Rb2NaInI6 (Fm-3m); r2SCAN+rVV10; formation energy from the elements -1.19 eV per atom
LiPSe2 (Cc); hybrid DFT (HSE06); formation energy from the elements -0.57 eV per atom
BiThN (P4/nmm); DFT (r2SCAN); formation energy from the elements -1.36 eV per atom
Rb4(NO2)I3 (C2); DFT (r2SCAN); formation energy from the elements -1.42 eV per atom
CsSn2Br5 (Ima2); r2SCAN+rVV10; formation energy from the elements -1.18 eV per atom
RaBaCu4As4 (P4mm); DFT (r2SCAN); formation energy from the elements -0.55 eV per atom
BeB2S4 (Pc); DFT (r2SCAN); formation energy from the elements -0.66 eV per atom
HfRe (Fd-3m); DFT (r2SCAN); formation energy from the elements -0.13 eV per atom
Hg3I (P-62m); r2SCAN+rVV10; formation energy from the elements 0.00 eV per atom
VPtIn (F-43m); DFT (PBE); formation energy from the elements -0.20 eV per atom
TiRuH3 (Cmcm); DFT (r2SCAN); formation energy from the elements -0.29 eV per atom
Li2Pd3PtH2 (P4/mmm); DFT (PBEsol); formation energy from the elements -0.34 eV per atom
Mg(SCN)2 (Pnnm); DFT (r2SCAN); formation energy from the elements -0.24 eV per atom
Sr2Hg2PbBi (P3m1), spin polarization neglected; DFT (r2SCAN); formation energy from the elements -0.60 eV per atom
TcSi (P-6m2); DFT (PBEsol); formation energy from the elements -0.53 eV per atom
PbNb2O6 (C2/c); DFT (r2SCAN); formation energy from the elements -2.61 eV per atom